Calculated properties

[r²SCAN] GeBi2In2Te7 (P-3m1) (remark: doubtful: it includes the strain energy of another functional's geometry): E_form = -0.25 eV/atom
[r²SCAN] Ag₃PS₄ (Pmn2₁), (001) plane strained biaxially by +3.6%, remaining dimensions unchanged: average distance from each atom to its closest neighbor = 2.262 Å, shortest P–neighbor distance in the first coordination shell = 2.058 Å, maximum distance from P to its first-shell neighbors = 2.086 Å
[GGA-PBEsol] MgPtMnO₄ (Imma), AFM stacking of FM (110) layers: cell volume per atom = 11.4 Å³/atom
[r²SCAN] CaCuP (P6₃/mmc), (0001) plane strained biaxially by +1%, remaining dimensions unchanged: average distance from each atom to its closest neighbor = 2.581 Å, shortest Ca–neighbor distance in the first coordination shell = 3.063 Å, maximum distance from Ca to its first-shell neighbors = 3.063 Å
[vdW-DF-cx] Tl4O3, sheet, -1% biaxial strain in its plane: ionisation energy = 4.38 eV
[GGA-PBEsol] Li4Fe3NiO8 (R-3m), -2.4% biaxial strain in the (0001) plane: lattice parameter a = 5.503 Å, cell length c = 14.32 Å, ρ = 5.069 g/cc, average distance from each atom to its closest neighbor = 1.947 Å, shortest Ni–neighbor distance in the first coordination shell = 1.963 Å, maximum distance from Ni to its first-shell neighbors = 1.963 Å
[PET-OMAD-S (machine-learned potential)] WNi₂Al (Fm3̄m) (remark: without LO-TO splitting): maximum zone-center phonon frequency (no LO-TO splitting) = 303 cm-1
[HSE03] ScInCS (P3m1): calculated energy band gap = 1.44 eV